DFT results

Crystal & Symmetry & measured & Method & Result \\
\hline
MnV2O4 & Fd-3m & a = 8.522 Å (cubic spinel, 298 K) & r2SCAN+D4 & a 8.446 Å \\
β-NaFeO2-type LiInS2 & - & band gap = 3.56 eV (298 K) & optB86b-vdW & calculated direct band gap 2.19 eV \\